Computed values

Formula; Space group; Case; Functional; Remark; Result
Ru₃Pt₂Ag(010) surface; Cm; thickness t = 5.4 Å; r2SCAN; -; density of states within about 0.2 eV of the Fermi level 1.045 states/eV per atom
TiMo₂Ga₂(101) surface; P4/mbm; thickness t = 9.1 Å; HSE06; doubtful: the cells may differ in a second way, such as a distortion that only some of them made, so their differences needn't come from the stated change; density of states within about 0.2 eV of the Fermi level 0.361 states/eV per atom
Ru₃Ga₂Al(100) surface; Cmmm; thickness t = 6.3 Å; r2SCAN+SOC; -; density of states within about 0.2 eV of the Fermi level 0.939 states/eV per atom
Hf₄GePN₂; P6̄m2; -; LDA; -; density of states within about 0.2 eV of the Fermi level 0.270 states/eV per atom
AgSn; I4/m; (110) surface, 22.5 Å film; LDA; -; density of states within about 0.2 eV of the Fermi level 0.348 states/eV per atom
TaMo₂B₂(100) surface; P4/mbm; thickness t = 12.1 Å; LDA; -; density of states within about 0.2 eV of the Fermi level 0.511 states/eV per atom
LaPtGe₃(110) surface; P2/m; thickness t = 12.0 Å; r2SCAN; -; density of states within about 0.2 eV of the Fermi level 0.348 states/eV per atom
TiSnSe₄; C2/m; 2D sheet, 4L; HSE06+D3(BJ); -; density of states within about 0.2 eV of the Fermi level 0.213 states/eV per atom
Mn₂Fe₃Ni₂(100) surface; C2/m; thickness t = 9.9 Å; PBEsol; "not the ground state; doubtful"; "density of states within about 0.2 eV of the Fermi level 1.389 states/eV per atom; spin polarisation near the Fermi level -4.63 %; largest spin moment on one atom 2.619 μB"
TiTaMoRh(110) surface; F4̄3m; thickness t = 11.1 Å; optB86b-vdW; -; density of states within about 0.2 eV of the Fermi level 0.676 states/eV per atom
Pd₂P(111) surface; Fm3̄m; thickness t = 19.6 Å; r2SCAN; -; density of states within about 0.2 eV of the Fermi level 0.612 states/eV per atom
TiV₂C₂; -; film with its surfaces parallel to the (112̄0) planes, thickness ≈ 7 Å, indices referred to the ordered cell, Zr substituted for the outermost Ti; HSE06; -; "density of states within about 0.2 eV of the Fermi level 0.223 states/eV per atom; spin polarisation near the Fermi level 19.03 %; largest spin moment on one atom 0.936 μB"